Computed values

Crystal	Space group	Method	Result
Ho2WO6	#13	r2SCAN	shear modulus of elasticity 84 GPa; E 218 GPa
Ga(NH3)3F3	#14	r²SCAN+rVV10	density ρ 2.41 g cm⁻³; ΔE vs. competing phases -27 meV atom⁻¹; cohesive energy of the solid 3.68 eV atom⁻¹
Sr2CuAl7	#99	r²SCAN+rVV10	K0 65 GPa
MgHf3N4	#221	r2SCAN	volume per atom 11.3 Å3/atom